Simulation summary

tetragonal PbTiO3 in P4mm, As substituting for O (1-fold site), 1 in 18 | DFT-LDA | theoretical largest spacing between adjacent energy levels near the Fermi level: 0.731 eV | theoretical gap between the highest occupied and lowest unoccupied levels: 0.000 eV